Computed values

## Sb2O3 [Fd-3m]
r²SCAN results
G: 14 GPa
Young's modulus of elasticity: 33 GPa

## Zn<sub>2</sub>CdO<sub>3</sub> [R3m, #160]
r2SCAN+rVV10 results
G: 21 GPa
Young's modulus of elasticity: 60 GPa